First-principles data

VGa₃O₇ (C2) by DFT (r2SCAN) -> density 5.27 g/cm³, energy above competing phases 56 meV/atom, cohesive energy 5.17 eV/atom
alpha-PbO by r2SCAN+rVV10 -> density 9.34 g/cm³, energy above competing phases -197 meV/atom, cohesive energy 4.25 eV/atom; vs experiment: density = 9.3 g/cm³ (litharge (tetragonal)), cohesive energy = 3.4214 eV per atom (red, 0 K)
Mn₃Ti₂Zr (R3m) by DFT (r2SCAN) -> density 5.97 g/cm³, energy above competing phases 33 meV/atom, cohesive energy 4.22 eV/atom, states at Fermi level 0.95 per eV per atom
Ni2Hf2Ti3O12 (Pc) by r2SCAN+U -> density 6.44 g/cm³, energy above competing phases 73 meV/atom
ordered Mg₀.₂₅Zn₀.₇₅Se (Pmn2₁) by DFT (r2SCAN) -> density 4.71 g/cm³, energy above competing phases 12 meV/atom, cohesive energy 3.02 eV/atom
BP (P6₃mc) by DFT (r2SCAN) -> density 2.97 g/cm³, energy above competing phases -293 meV/atom, cohesive energy 5.27 eV/atom; vs experiment: BP (F-43m): cohesive energy = 229 kcal/mol (four-coordinate structure); BP (cubic, F-43m): density = 2.97 g/cm³
TiPb₂O₆ (Pbcn) by DFT (r2SCAN) -> density 8.30 g/cm³, energy above competing phases 7 meV/atom, cohesive energy 4.78 eV/atom
Cr₃NiO₆ (P2₁) by r2SCAN+U -> density 5.11 g/cm³, energy above competing phases 113 meV/atom
VPd₆Se₂S₆ (R3) by DFT (r2SCAN) -> density 6.17 g/cm³, energy above competing phases 62 meV/atom, cohesive energy 3.98 eV/atom
Ca₂SbF₂ (I4/mmm), no spin by DFT (r2SCAN) -> density 4.07 g/cm³, cohesive energy 4.67 eV/atom, states at Fermi level 0.128 per eV per atom
SnCuP (R3̄m) by r2SCAN+rVV10 -> density 6.27 g/cm³, energy above competing phases 114 meV/atom, cohesive energy 3.70 eV/atom, states at Fermi level 0.23 per eV per atom
Mg2PdF6 (P-31m) by DFT (r2SCAN) -> density 4.22 g/cm³, energy above competing phases 36 meV/atom, cohesive energy 4.41 eV/atom